Computed values

orthorhombic Br2LuS2Tm (space group No. 25) by r2SCAN+rVV10 (remark: 4f levels left out) => calculated bandgap energy 3.16 eV
tetragonal La2Nb2O5Se2 (space group No. 139) by r2SCAN => calculated bandgap energy 0.00 eV
tetragonal Ge3La5N (space group No. 140) by HSE06 => calculated bandgap energy 0.00 eV
cubic AlF6Pu (space group No. 225) by HSE06 => calculated bandgap energy 4.03 eV
orthorhombic Ge3Mn2PtSc3 (space group No. 38) by r2SCAN => calculated bandgap energy 0.00 eV
monoclinic C12H16N4O6S (space group No. 4) by r2SCAN+rVV10 => calculated bandgap energy 3.56 eV
tetragonal CaIn3Sc2 (space group No. 123) by r2SCAN => calculated bandgap energy 0.00 eV
monoclinic AlO12P4Tl (space group No. 12) by r2SCAN => calculated bandgap energy 5.80 eV
rhombohedral CsI6Li2Sc (space group No. 148) by HSE06 => calculated bandgap energy 3.49 eV
monoclinic FeN3PuSr (space group No. 11) by HSE06 => calculated bandgap energy 1.99 eV
Cs2Au2ZrTe4 (space group C222) by HSE06 => calculated bandgap energy 1.84 eV
rhombohedral ordered Ba0.5Ca0.5Se (space group No. 160) by r2SCAN+rVV10 => calculated bandgap energy 2.31 eV